Simulation summary

NbOI2-type NbOBr2 monolayer, +2% uniaxial strain along the halogen-bridged axis, other axis clamped, relaxed from a polar start | PBEsol (remark: not checked against measurements) | 2D stress along the metal-oxygen chain axis (positive if tensile): 0.11 N/m | 2D stress along the halogen-bridged axis (positive if tensile): 1.28 N/m